Calculated properties

Calculations on Sn at the Si position in beta-magnesium silicide (1-in-16 replacement) with r²SCAN+SOC yield a substitutional energy of 0.01 eV. With PET-MAD-S 1.6 (machine-learned potential), we obtain for Cl at the S position in LaAuS2 in Pnnm (1-in-16 replacement) a substitutional energy of -0.12 eV. With PBEsol, we obtain for Zn at the B position in SrB2F8 in C2/m (1-in-8 replacement) a substitutional energy of 6.21 eV. Calculations on Cu substituting for Mg (10-fold site) in Mg5YPt in Cmcm (1 in 30) with HSE06 yield a substitutional energy of 0.25 eV. Calculations on Fe substituting for Ni (12-fold site) in ZrNi5Si in P4/mmm (1 in 20) with r2SCAN yield a substitutional energy of 1.10 eV. With HSE06, we obtain for Al at the Ga position (14-fold site) in YRuGa3 in Pm-3m (1-in-18 replacement) a substitutional energy of 0.27 eV. Calculations on Si substituting for Ge (site 1 of 2) in YGe2NbO8 in I-4m2 (1 in 8) with HSE06 (remark: doubtful: it includes the strain energy of another functional's geometry) yield a substitutional energy of -3.50 eV. Calculations on Mn at the Ag position (6-fold site) in Ag4TeO4S in P213 (1-in-16 replacement) with PBEsol yield a substitutional energy of 0.08 eV. Calculations on Se at the O position (site 2 of 3) in RbSO2H in C2/m (1-in-16 replacement) with HSE06 (remark: doubtful: the cell isn't fully relaxed) yield a substitutional energy of 3.46 eV. With HSE06, we obtain for Se at the O position (site 3 of 4) in Ti6O7 in C2/m (1-in-14 replacement) a substitutional energy of 5.06 eV. Calculations on Si at the Ga position (4-fold site) in Ga4AlN3P2 in C2 (1-in-12 replacement) with HSE06 yield a substitutional energy of 0.86 eV. With r²SCAN+SOC, we obtain for Cu at the Au position in AuGeAs2 in I-42d (1-in-8 replacement) (remark: doubtful: it includes the strain energy of another functional's geometry) a substitutional energy of -0.15 eV. Calculations on Zn at the In position in Mg2NbIn in P4/mmm (1-in-8 replacement) with HSE06 yield a substitutional energy of 0.37 eV. Calculations on Pt at the Fe position (14-fold site) in Fe4Al3B2 in P4/mmm (1-in-16 replacement) with PBEsol yield a substitutional energy of -0.04 eV. Calculations on Ir at the Zn position in kesterite-type copper zinc germanium sulfide (1-in-4 replacement) with MACE-MPA-0+D3(BJ) (machine-learned potential) yield a substitutional energy of 2.49 eV. Calculations on Al at the Ge position (site 2 of 2) in Y2Ge in P31m (1-in-9 replacement) with MACE-MPA-0 (machine-learned potential) yield a substitutional energy of 1.20 eV. With PET-OMat-S (machine-learned potential), we obtain for Hg at the Zn position in SrPtZn in P-6m2 (1-in-8 replacement) a substitutional energy of 0.39 eV. With MACE-MPA-0 (machine-learned potential), we obtain for Te substituting for Bi in IrBiSe in P213 (1 in 8) a substitutional energy of -0.34 eV. Calculations on Se at the P position (site 3 of 3) in La2Ni4GeP3 in Cmm2 (1-in-9 replacement) with HSE06 yield a substitutional energy of 0.31 eV. With HSE06, we obtain for Hg at the Ga position in Ti2GaN MAX phase (1-in-8 replacement) a substitutional energy of 0.97 eV. Calculations on Pt at the Ge position in Y5Ge3 in P63/mcm (1-in-12 replacement) with LDA (remark: doubtful: it includes the strain energy of another functional's geometry) yield a substitutional energy of 0.31 eV. With rev-vdW-DF2, we obtain for Bi at the Hf position (4-fold site) in Hf3Ge2 in P4/mbm (1-in-18 replacement) (remark: doubtful: it includes the strain energy of another functional's geometry) a substitutional energy of 2.85 eV. Calculations on Zn at the Al position in Zr3AlC2 MAX phase in P63/mmc (1-in-6 replacement) with N12 (remark: doubtful: it includes the strain energy of another functional's geometry) yield a substitutional energy of 0.91 eV. Calculations on O at the B position in aluminum diboride in P6/mmm (1-in-36 replacement) with HSE06 (remark: doubtful) yield a substitutional energy of 0.07 eV.